Simulation summary

Compound & Symmetry & Case & Method & Remark & Result \\
\hline
YScAgZn & #216 & (1 1 0)-oriented surface, 4.9 Å film & GGA-PBEsol & - & work function 3.4 eV \\
RbCaCO3F & P-6m2 & (11-20) surface, 7.7 Å film & GGA-PBEsol & - & calculated minimum vertical band gap 3.913 eV \\
SrCuSn$_{2}$ & - & (001) film, about 9 Å thick, with Pb for the outermost Sn & HSE12s & - & work function 3.9 eV \\
Mg$_{2}$NiBr$_{6}$ & #12 & sheet, 2 layers & PBEsol+DMFT & - & highest long-lived on-site d-electron moment in the paramagnetic (PM) phase 1.884 μB; largest instantaneous d-shell moment m$_{inst}$ 1.916 μB \\
MgCdZnSe$_{3}$ & #186 & (10-10)-oriented surface, 3.6 Å film & HISS & - & calculated minimum vertical band gap 3.444 eV \\
LaPbSbO$_{6}$ & #149 & (11-20)-oriented surface, 5.5 Å film & r²SCAN & - & surface energy per unit area 1.1 J/m² \\
Ca$_{6}$ZnGa & #139 & (1 0 0)-oriented surface, 10.5 Å film & GGA-PBEsol & - & work function 2.9 eV \\
Sn$_{2}$Ge$_{4}$TeS$_{5}$ & #6 & - & MACE-MPA-0 (machine-learned potential) & doubtful: it relaxed to a cell whose proportions differ from the given one's by over 8% & ΔE$_{f}$ -0.2 eV per atom \\